DFT results

amorphous ternary oxide containing indium and zinc in a mole ratio of 5 to 1, O atom (bonded to 3 In and 2 Zn; 3.33 Å from the defect) at an O vacancy (charge +2; the missing O was bonded to 4 In; nearest metals In at 2.4 Å, In at 2.4 Å, In at 2.5 Å, In at 2.6 Å and Zn at 3.7 Å); LAK on r²SCAN geometries (remark: such values missed their lab check; a learned potential made the glass); NQCC C_Q for ¹⁷O 2.50 MHz